Computed values

According to DD-r²SCAN, Si-site P in β-N4Si3 (in its lowest form at each charge) (remark: not checked against measurements) has a relaxation volume (charge -1, Fermi level at the valence band top) of 1.9 Å³, a relaxation volume (charge -1, Fermi level at the conduction band bottom) of -0.3 Å³, a slope of the formation energy with tensile biaxial strain in the (001) plane (charge -1, Fermi level at the valence band top) of -167 meV/%, a slope of the formation energy with tensile strain under uniaxial stress along [100] (charge -1, Fermi level at the valence band top, minimum over orientations) of -80 meV/% and a slope of the formation energy with tensile strain under uniaxial stress along [100] (charge -1, Fermi level at the valence band top, maximum over orientations) of 4 meV/%.
According to BEEF-vdW on rescaled rev-vdW-DF2 geometries, Br in place of one Al atom 4.2 Å below the Al/Ni-terminated NiAl(110) surface (remark: the same calculation in rev-vdW-DF2 missed its lab check on pure metals) has a substitution energy (Br taken from gaseous HBr minus ½ H2, Al returned to solid Al) of 4.53 eV.
According to rev-vdW-DF2, the (10-10) surface of WAl5 (space group P6322) (outer planes as cut: Al3W/Al3W/Al4/AlW at depths of 0.0/1.4/2.8/4.2 Å) (remark: not checked against measurements) has a surface energy (at mid-range chemical potentials) of 2.09 J/m², a surface energy (Al-poor limit) of 2.04 J/m² and a surface energy (Al-rich limit) of 2.14 J/m².
At the r²SCAN + T-matrix and Boltzmann transport level, As-site P in AsIn (neutral, 1e20 defects/cm³) (remark: this method missed its lab check; the host's gap nearly or wholly closes in this functional) shows a lattice thermal conductivity at 300 K (free paths limited by boundaries to 20 nm) of 3.21 W/(m K), a lattice thermal conductivity at 300 K (free paths limited by boundaries to 100 nm) of 7.15 W/(m K) and a lattice thermal conductivity at 300 K (free paths limited by boundaries to 1000 nm) of 14.7 W/(m K).
At the HSE06-D3(BJ)//r²SCAN+rVV10 with a CCSD(T) cluster correction level, the reaction GaCH3(g) + H* → GaH(CH3)* (insertion in a surface bond) at a surface Si atom on hydrogen-passivated silicon (110) surface (1.25 nm² cell) (remark: not checked against measurements) shows an adsorption energy before reaction (negative if bound) of -0.40 eV and a reaction energy (from the separated reactants to the product) of -1.19 eV.
At the optB88-vdW//rev-vdW-DF2 level, Al3V(213) surface (space group I4/mmm) (outer planes as cut: Al/Al/Al/V at depths of 0.0/0.4/0.7/1.1 Å, axes: 3.8 × 3.8 × 8.3 Å) (remark: not checked against measurements) shows a surface energy (at mid-range chemical potentials) of 1.73 J/m².
At the RPBE//rev-vdW-DF2 level, CH3C adlayer on the Rh(111) surface (1.01 nm² cell) shows a mean formation energy per adsorbate (8.9 per nm², against CH4(g) and H2(g)) of 2.11 eV and a mean formation energy per adsorbate (9.9 per nm², against CH4(g) and H2(g)) of 2.35 eV.
At the r2SCAN level, an O vacancy holding one H (charge 0; as H on metal; the missing O was bonded to 3 In and 1 Ga; nearest metals Ga at 1.8 Å, In at 2.2 Å, In at 2.4 Å, In at 2.8 Å and Ga at 3.0 Å) in In-Ga-O in the amorphous phase (In:Ga at. ratio 1:2) (remark: not checked against measurements; a learned potential made the glass; this form is never the stable one in HSE06) shows a standard deviation of the whole ESR pattern from In, Ga and H hyperfine splittings of 263.0 mT, a standard deviation of the whole ESR pattern from In, Ga and H hyperfine splittings (without the nucleus that adds most) of 40.6 mT and a participation ratio of the spin (as a share of a cell of about 180 atoms) of 0.045.
At the transition-state theory on rev-vdW-DF2//r²SCAN+rVV10 level, the reaction O-H* + SiMe3(NHSiMe3) → O-SiMe3* + SiMe3(NH2) (first ligand exchange) on hydroxylated α-cristobalite SiO2(101) with 4.9 single silanols per nm² (1.63 nm² cell) (remark: r2SCAN+rVV10 missed its lab check on barriers) shows a log10 of the rate constant of crossing the barrier in s⁻¹ (from the adsorbed state, 100 °C) of 1.3, a log10 of the rate constant of crossing the barrier in s⁻¹ (from the adsorbed state, 200 °C) of 3.5, a log10 of the rate constant of crossing the barrier in s⁻¹ (from the adsorbed state, 300 °C) of 5.0 and a log10 of the rate constant of crossing the barrier in s⁻¹ (from the adsorbed state, 400 °C) of 6.1.
At the ωB97M-V//r²SCAN+rVV10 level, the reaction ZnCl* + F* → Zn vacancy + ZnFCl(g) at a top Zn atom (originally bonded to 5 F) on ZnF2 (110) (1.65 nm² cell) (remark: not checked against measurements) shows a desorption energy of the etch product of 3.45 eV.
At the HSE06 level, O-site Te in monoclinic HfO2 (on the O site with 4 Hf neighbours at a mean 2.20 Å, net spin 1 μB at charge +5 and 0 μB at charge +4, in a metastable form at charge +4) (remark: it has rearranged away from the named sites; one charge is never the lowest (negative U); an unsure charge correction; such values missed their lab check) shows an emission width at 0 K (electron capture at charge +5) of 0.46 eV.
According to DLPNO-CCSD(T)/CBS//B3LYP-D4 plus ωB97M-V/SMD solvation, the aqueous reaction SiH2(CH3)(SiH2OH) + HF → SiH3(CH3) + SiH2F(OH) (undissociated molecules at 1 mol/L in pure water, no explicit solvent) (remark: checked against only a few measurements; the continuum hydrates HF too weakly) has a Gibbs energy of reaction at 25 °C of -151.6 kJ/mol.
At the r²SCAN + harmonic transition-state theory level, Br_{i} migration in Si2Ti (space group Fddd) (at rest Br takes a site of Si and pushes that atom out, with a the shortest axis and c the longest, in the fastest direction, along [001], under 1 bar each of HBr and H2, as if the solution stayed dilute and no compound formed) (remark: not checked against measurements; the small cell strains the saddle, raising its energy) shows a log10 of the permeability in atoms/(m s) (100 °C) of -76.2, a log10 of the permeability in atoms/(m s) (400 °C) of -34.7 and a log10 of the permeability in atoms/(m s) (800 °C) of -15.4.
According to r2SCAN, the nearest metal to an H on metal at interstitial H (charge -1) in amorphous In-Ga-Zn oxide (In:Ga:Zn = 3:1:2) (remark: such values missed their lab check; a learned potential made the glass; some sites aren't minima in HSE06; some sites include a lasting rearrangement of the glass; most sites probably have a lower form) has a size of the quadrupole coupling C_Q of ⁶⁷Zn (mean over 10 sites where that is Zn) of 13.8 MHz, a size of the quadrupole coupling C_Q of ⁶⁷Zn (lowest of 10 sites where that is Zn) of 9.7 MHz, a size of the quadrupole coupling C_Q of ⁶⁷Zn (highest of 10 sites where that is Zn) of 24.0 MHz, a scatter (1σ) of the size of the quadrupole coupling C_Q of ⁶⁷Zn (over 10 sites where that is Zn) of 4.2 MHz, a size of the quadrupole coupling C_Q of ⁶⁷Zn (mean over the 4 sites where it's bonded to 3 O and 1 H) of 12.8 MHz and a size of the quadrupole coupling C_Q of ⁶⁷Zn (mean over the 6 sites where it's bonded to 4 O and 1 H) of 14.5 MHz.
According to harmonic transition-state theory on rev-vdW-DF2, SiN(CH3)2(ads) → N(CH3)2(ads) + Si(ads) on Ni-terminated δ-Ni2Si(100) (axes b < a < c) (remark: this method missed its lab check on barriers) has a log10 of the forward rate constant in s⁻¹ (200 °C) of 3.6, a log10 of the forward rate constant in s⁻¹ (300 °C) of 5.1 and a log10 of the forward rate constant in s⁻¹ (400 °C) of 6.2.
According to optB88-vdW on rev-vdW-DF2 geometries, an ordered monolayer of the thiol C6H5F9S (R-SH → RS* + ½ H2, R = 1H,1H,2H,2H-perfluorohexyl) on clean W(110) (remark: not checked against measurements; a small difference, which magnifies errors) has a reaction energy per added molecule (on going from 2.36 to 2.83 per nm², negative if favourable) of -2.9 eV and a reaction energy per added molecule (on going from 2.83 to 3.54 per nm², negative if favourable) of -2.7 eV.